Computed values

a vacuum-separated Hf0.5Zr0.5O2 (010) slab containing 2 cation planes and constructed from the nonpolar orthorhombic structure (space group Pbcn) (indexed on a 4.9 × 5.7 × 5.2 Å cell, Hf and Zr in alternate planes, bare) was studied in r2SCAN+rVV10 (remark: not checked against measurements; it may have no barrier to the lower form; only metastable; the k-mesh can miss a band edge), where its ionisation potential referenced to the higher of the two faces' vacuum levels equals 5.35 eV, its ionization potential (IP) at the face with the lower vacuum level equals 5.07 eV, its electron affinity referenced to the higher of the slab's two vacuum levels equals 1.66 eV, its EA (lower-vacuum-level face) equals 1.38 eV and its computed energy gap (counting any surface states) equals 3.69 eV.